Simulation summary

* tetragonal Ca2Ni3AlSi4 (P-4m2): r2SCAN magnitude of C_Q(Al) 3.22 MHz, highest nuclear quadrupole resonance frequency of aluminum 0.965 MHz